First-principles data

Within PBEsol, perovskite BaTiO<sub>3</sub> with 1 Ca substituting for Ti and 1 O vacancy per 8 formula units (lowest arrangement found, stress-free, space group P1, pseudocubic axes a ≤ b ≤ c, single domain at 0 K and fixed strain) (remark: the same calculation in r2SCAN+rVV10 missed its lab check; a lower form of the perovskite cell exists; a very soft mode makes the permittivity uncertain along one axis; functionals give different space groups; the cell is polar, so this may be a frozen ferroelectric's response) is found to have an orientationally averaged static dielectric constant of 114, a static dielectric tensor component ε<sub>aa</sub> of 292, an ε<sub>b</sub>(0) of 26.3 and a static relative permittivity along the c axis of 23.0.